DFT results

crystal  space group  method  mass density [g/cc]  energy above the convex hull of competing phases [meV atom⁻¹]  cohesive energy E$_c$ [eV atom⁻¹]
CsTl$_4$F$_5$  I4/mmm, tetragonal  r²SCAN  7.45  51  3.37